First-principles data

γ-trizinc diphosphate [P21/c] by r2SCAN meta-GGA -> D_calc 4.02 g/cm³, energy relative to the most stable decomposition products -16 meV per atom [observed: Zn3(PO4)2 (monoclinic, C2/c): density 3.83 g/cm³]
AlN5P2Zn [Cm] by r2SCAN meta-GGA -> D_calc 3.87 g/cm³, energy relative to the most stable decomposition products 139 meV per atom, cohesive energy 4.64 eV per atom